Computed values

When CaNi2Si (space group No. 59) is calculated with r2SCAN meta-GGA, the average Bader volume of Ca is 14.4 Å3, the average Bader volume of Ni is 17.2 Å3 and the average Bader volume of Si is 18.4 Å3.